| formula | symmetry | case | theory | remark | result |
|---|---|---|---|---|---|
| (10-12) Cu3Mg2Si surface | P6_3/mmc, no. 194 | - | DFT (r2SCAN) | - | adsorption energy of whole CO2 in r2SCAN -1.11 eV |
| InSbBr6 | C2 | - | r2SCAN+rVV10 | - | volume 32.3 Å³ per atom |
| Hf4Zr3C4N4 | C2/m | no spin | DFT (r2SCAN) | - | formation energy -1.21 eV per atom |
| Ti2HfGe | P4_2/n, no. 86 | - | DFT (r2SCAN) | - | formation energy -0.48 eV per atom |
| (010) Li4Ni3SnP4O16 surface | Pm, no. 6 | - | r2SCAN+U+rVV10 | from the mean of two faces 0.5 eV apart; a learned potential puts a cut that couldn't be used 0.31 J/m² lower | semilocal electron affinity 3.14 eV; semilocal ionisation energy 5.34 eV |
| β-diniobium nitride | P-31m, no. 162 | - | DFT (r2SCAN) | - | volume 13.5 Å³ per atom |
| (011) Co3CaSi2 surface | Imma, no. 74 | - | DFT (r2SCAN) | - | surface energy 1.86 J/m² |
| (111) Al15Ni3Ge4 surface | Im-3m, no. 229 | spin polarization neglected | DFT (r2SCAN) | - | work function 4.33 eV |